Simulation summary

At the rVV10 level, a neutral W-on-Nb antisite in Nb2WMoSe8 in P-6m2 (36-atom cell) shows a density of states within about 0.4 eV of the Fermi energy of 0.416 states/eV per atom.

At the GGA-PBEsol level, the $\mathrm{Mo_{Ru}}$ defect in B2 VRu in Pm-3m (1-in-16 replacement) shows a density of states within about 0.4 eV of the Fermi energy of 1.377 states/eV per atom.

According to r2SCAN meta-GGA, the $\mathrm{Si_{Al}}$ defect in monoclinic Zr$_{5}$Cu$_{2}$Al in C2/m (1-in-4 replacement) has a density of states within about 0.4 eV of the Fermi energy of 0.808 states/eV per atom.

At the r2SCAN meta-GGA level, orthorhombic V$_{3}$CuAg in Fmm2 shows a density of states within about 0.4 eV of the Fermi energy of 0.780 states/eV per atom and a ΔE$_{mix}$ vs. I4/mmm V$_{3}$Cu$_{2}$ and I4/mmm V$_{3}$Ag$_{2}$ of 19.84 meV atom⁻¹.

At the optPBE-vdW level, the neutral $\mathrm{v_{Ca}}$ defect (next to 3 Ca, 1 La and 12 Ni) in rhombohedral Ca$_{3}$LaNi$_{8}$ in R3m (cell size N$_{atoms}$ = 36) shows a density of states within about 0.4 eV of the Fermi energy of 0.801 states/eV per atom.

According to DFT-LDA, the $\mathrm{Cu_{Pt}}$ defect (site 3 of 4) in tetragonal Ti$_{2}$Pt$_{9}$Pd in P4/mmm (1-in-18 replacement) has a density of states within about 0.4 eV of the Fermi energy of 0.721 states/eV per atom.

According to HSE06 hybrid DFT, the $\mathrm{Ge_{Sn}}$ defect in tetragonal MnCo$_{2}$Sn in P4/mmm (25% Ge substitution) has a density of states within about 0.4 eV of the Fermi energy of 0.374 states/eV per atom, a degree of spin polarisation around E$_{F}$ of -24.71 %, a total spin moment per cell of 25.67 μ_B and a highest spin moment of any atom of 3.813 μ_B.

According to TM, the neutral $\mathrm{v_{Ga}}$ defect in tetragonal Pt$_{6}$GaGe in I-42m (cell size N$_{atoms}$ = 32) has a density of states within about 0.4 eV of the Fermi energy of 0.587 states/eV per atom.

According to DFT-LDA, Mn substituting for Ti (11-fold site) in Ti in P6/mmm (1 in 36) has a density of states within about 0.4 eV of the Fermi energy of 1.256 states/eV per atom.

At the vdW-DF-cx level, the $\mathrm{As_{N}}$ defect (next to 3 Mo and 3 V) in trigonal V$_{3}$Mo$_{5}$N$_{8}$ in P-3m1 (1-in-16 replacement) shows a density of states within about 0.4 eV of the Fermi energy of 0.478 states/eV per atom.

At the optB88-vdW level, tetragonal AuInSn in P4$_{2}$/mmc shows a density of states within about 0.4 eV of the Fermi energy of 0.371 states/eV per atom.

According to HSE06 hybrid DFT, Sr2Pt4PdGa3 in P-4m2 has a density of states within about 0.4 eV of the Fermi energy of 0.339 states/eV per atom.

According to HISS, orthorhombic Rh$_{5}$In$_{6}$ in Immm has a density of states within about 0.4 eV of the Fermi energy of 0.282 states/eV per atom.

According to HISS, hexagonal Ca$_{2}$Cu$_{3}$Ge in P6$_{3}$/mmc has a density of states within about 0.4 eV of the Fermi energy of 0.327 states/eV per atom.

At the HISS level, rhombohedral HfTi$_{4}$C$_{2}$N$_{3}$ in R3m shows a density of states within about 0.4 eV of the Fermi energy of 0.246 states/eV per atom.

At the HSE06 hybrid DFT level, the neutral $\mathrm{Ti_{Al}}$ defect in tetragonal Ti$_{2}$ZnAl in P4/mmm (cell size N$_{atoms}$ = 32) shows a density of states within about 0.4 eV of the Fermi energy of 0.740 states/eV per atom.

According to mBEEF, the neutral $\mathrm{v_{C}}$ defect in hexagonal ZrNbAlC in P-6m2 (cell size N$_{atoms}$ = 32) has a density of states within about 0.4 eV of the Fermi energy of 0.462 states/eV per atom.

According to GGA-PBEsol, the $\mathrm{Sb_{Ge}}$ defect (next to 2 Ge and 2 Si) in rhombohedral SiGe in R3 (1-in-16 replacement) has a density of states within about 0.4 eV of the Fermi energy of 0.244 states/eV per atom.

At the r²SCAN+rVV10 level, Cr3Si-type triniobium aluminide shows a density of states within about 0.4 eV of the Fermi energy of 1.195 states/eV per atom.

According to GGA-PBEsol, the $\mathrm{Zn_{Sn}}$ defect (next to 3 Cu and 3 Ni) in trigonal Ni$_{2}$AuCuSn$_{4}$ in P-3m1 (1-in-16 replacement) has a density of states within about 0.4 eV of the Fermi energy of 0.455 states/eV per atom.

According to HSEsol, the $\mathrm{Mo_{Pd}}$ defect in Cu3Au-type PdCu$_{3}$ (1-in-8 replacement) has a density of states within about 0.4 eV of the Fermi energy of 0.330 states/eV per atom.

According to HSE06 hybrid DFT, Hf3Ni4Si4 in Immm has a density of states within about 0.4 eV of the Fermi energy of 0.246 states/eV per atom.

At the optPBE-vdW level, the neutral $\mathrm{F_{i}}$ defect in trigonal tin monotelluride (SnTe) in P-3m1 (cell size N$_{atoms}$ = 36) shows a density of states within about 0.4 eV of the Fermi energy of 0.186 states/eV per atom.

At the r2SCAN meta-GGA level, trigonal Y$_{21}$Se$_{13}$Cl in P3 shows a density of states within about 0.4 eV of the Fermi energy of 0.666 states/eV per atom.